DFT results

Crystal, Space group, System, Theory, Shear modulus G [GPa], Young's modulus [GPa]
LaOsPtP2, P4/nmm, -, r2SCAN, 78, 202
YOsIrB2, F222, -, PBE, 52, 144
PrCo2Ge2, I4/mmm, non-spin-polarized, PBE, 67, 169
LaLuAl2O6, Pmn21, -, r2SCAN, 121, 304
CsSbO2, C2/c, -, r²SCAN+rVV10, 14, 37
ordered Hf0.8Zr0.2O2, R-3m, -, r2SCAN, 121, 316
ReCo, Pmma, -, r2SCAN, 156, 398
RbK2AuSi4, Pmmn, -, r²SCAN+rVV10, 14, 35
RbPt3Hg4Bi, P6/mmm, -, r2SCAN, 23, 63
LuMnB4, Cmmm, -, r2SCAN, 205.5, 463
magnesium metaborate, C2221, -, r2SCAN, 106, 263
Tc3Rh, Pmmn, -, r2SCAN, 171, 435
Zr2Cu, I4/mcm, non-spin-polarized, r2SCAN, 9, 25
TlCuHfTe3, P21/m, -, r²SCAN+rVV10, 16, 42
YMoB3, Cmcm, -, PBE, 156.3, 375
HfTiMoN, P4/nmm, -, r2SCAN, 107, 277
chromium(III) vanadate, Cmmm, -, PBE, 114, 293
Hf3Ga2, P4/mbm, -, r2SCAN, 80, 200
Ag2UCl6, P321, -, r²SCAN+rVV10, 11.4, 31.5
NbIr3, Pm-3m, -, r2SCAN, 223, 548
CeOs5B4, P2/m, -, r2SCAN, 150, 384
UMoB4, Cmmm, -, r2SCAN, 199, 463
LuRhIn, Pnma, -, r2SCAN, 26, 71
ordered PbTe0.5Se0.5, R-3m, -, r²SCAN+rVV10, 29, 72